We ran rev-vdW-DF2 on Rh(acac)(cod) adsorbed on Rh(100) (acac: acetylacetonate, cod: 1,5-cyclooctadiene) (remark: some starts fell apart, so it may be short-lived) and found that its shortest bond between an Rh atom of the adsorbate and an Rh atom of the surface is 2.76 Å, its minimum bond length from adsorbed-species carbon to surface rhodium is 2.13 Å, its minimum bond length from adsorbed-species oxygen to surface rhodium is 2.05 Å, its minimum bond length from adsorbed-species hydrogen to surface rhodium is 1.90 Å, its longest C-C bond length in the adsorbate is 1.54 Å and its maximum Rh-O bond length within the adsorbate is 2.29 Å.